DFT results

formula & symmetry & theory & result & expt. \\
\hline
CuFeSe2 & Pna21 & r2SCAN & crystallographic density D$_x$ 5.44 g/cm3; cohesion energy 3.76 eV atom⁻¹ & CuFeSe2 (eskebornite, Pm-3m): density = 5.44 g/cm³ (calculated from X-ray cell) \\
KCuSc2S4 & Cmcm & r2SCAN & crystallographic density D$_x$ 3.29 g/cm3; cohesion energy 4.84 eV atom⁻¹ & - \\
SbBO3 & Pc & rev-vdW-DF2 & crystallographic density D$_x$ 4.40 g/cm3; decomposition energy (negative if stable) 66 meV/atom & - \\
Pd2MnGe & P63/mmc & r2SCAN & crystallographic density D$_x$ 8.81 g/cm3; decomposition energy (negative if stable) 94 meV/atom; cohesion energy 4.22 eV atom⁻¹; electronic DOS g(E$_F$) 0.42 per eV per atom & - \\
L21 NdAu₂In & - & r2SCAN+rVV10 & crystallographic density D$_x$ 12.36 g/cm3; decomposition energy (negative if stable) -38 meV/atom; electronic DOS g(E$_F$) 0.37 per eV per atom & - \\
K$_2$PbNi$_2$(CN)$_4$ & I4/mmm & r2SCAN & crystallographic density D$_x$ 3.57 g/cm3; decomposition energy (negative if stable) 117 meV/atom; cohesion energy 5.00 eV atom⁻¹; electronic DOS g(E$_F$) 0.07 per eV per atom & - \\
LuBiO2Cl2 & Amm2 & r2SCAN+rVV10 & crystallographic density D$_x$ 6.88 g/cm3; decomposition energy (negative if stable) 74 meV/atom; cohesion energy 4.94 eV atom⁻¹ & - \\
ThUTe2 & P4/mmm & PBE & crystallographic density D$_x$ 10.92 g/cm3; decomposition energy (negative if stable) 164 meV/atom; cohesion energy 5.09 eV atom⁻¹; electronic DOS g(E$_F$) 1.79 per eV per atom & - \\
GeF$_4$ & I-43m & r2SCAN+D4 & crystallographic density D$_x$ 3.28 g/cm3 & density = 3.148 g/cm³ (solid) \\
cadmium sulphate & Cmcm & r2SCAN & crystallographic density D$_x$ 4.73 g/cm3; decomposition energy (negative if stable) 6 meV/atom; cohesion energy 4.09 eV atom⁻¹ & CdSO4 (Pmn21): density = 4.7 g/cm³ (288 K) \\
Na$_3$Cr$_4$O$_8$ & R3m & PBE & crystallographic density D$_x$ 4.22 g/cm3; decomposition energy (negative if stable) 68 meV/atom; cohesion energy 4.84 eV atom⁻¹ & - \\
La$_2$PtCuSn$_4$ & I-42m & r2SCAN & crystallographic density D$_x$ 8.45 g/cm3; decomposition energy (negative if stable) 173 meV/atom; cohesion energy 4.40 eV atom⁻¹; electronic DOS g(E$_F$) 0.72 per eV per atom & - \\
CsAc2CuS4 & Cmcm & r2SCAN+rVV10 & crystallographic density D$_x$ 5.58 g/cm3; decomposition energy (negative if stable) 3 meV/atom; cohesion energy 5.06 eV atom⁻¹ & - \\
Cr$_2$F$_5$ & P-1 & PBE & crystallographic density D$_x$ 3.25 g/cm3; decomposition energy (negative if stable) 37 meV/atom; cohesion energy 4.49 eV atom⁻¹ & - \\
Ba2LaTaO6 & Fm-3m & PBEsol & crystallographic density D$_x$ 7.10 g/cm3 & - \\
MnHfTaO$_6$ & Pc & PBE & crystallographic density D$_x$ 7.93 g/cm3; cohesion energy 6.80 eV atom⁻¹ & - \\
Pb$_2$P$_2$Se$_6$ & P2$_1$/c & r2SCAN+rVV10 & crystallographic density D$_x$ 6.06 g/cm3; decomposition energy (negative if stable) -112 meV/atom; cohesion energy 3.37 eV atom⁻¹ & density = 6.174 g/cm³ (monoclinic, X-ray) \\
Li3YCl6 & P-31m & r2SCAN & crystallographic density D$_x$ 2.34 g/cm3; decomposition energy (negative if stable) 56 meV/atom; cohesion energy 3.90 eV atom⁻¹ & - \\
K$_2$PdSb$_2$ & Cmcm & r2SCAN & crystallographic density D$_x$ 4.09 g/cm3; decomposition energy (negative if stable) 112 meV/atom; cohesion energy 2.66 eV atom⁻¹; electronic DOS g(E$_F$) 0.42 per eV per atom & - \\
CsBi$_2$F$_7$ & P6$_3$/mmc & PBE & crystallographic density D$_x$ 5.90 g/cm3; decomposition energy (negative if stable) 38 meV/atom; cohesion energy 3.88 eV atom⁻¹ & - \\
NaAu & Fd-3m & r2SCAN & crystallographic density D$_x$ 9.27 g/cm3; cohesion energy 2.56 eV atom⁻¹; electronic DOS g(E$_F$) 0.29 per eV per atom & - \\
TaVGeC & P-3m1 & r2SCAN & crystallographic density D$_x$ 10.12 g/cm3; decomposition energy (negative if stable) 38 meV/atom; cohesion energy 6.54 eV atom⁻¹; electronic DOS g(E$_F$) 0.49 per eV per atom & - \\
K$_2$Hg$_3$Ge$_2$S$_8$ & C2 & r2SCAN+rVV10 & crystallographic density D$_x$ 4.68 g/cm3; decomposition energy (negative if stable) -16 meV/atom; cohesion energy 3.11 eV atom⁻¹ & K2Hg3Ge2S8 (α, orthorhombic, Aea2): density = 4.674 g/cm³ (from X-ray cell) \\
KNi$_3$Br$_7$ & R3 & r2SCAN+rVV10 & crystallographic density D$_x$ 4.72 g/cm3 & - \\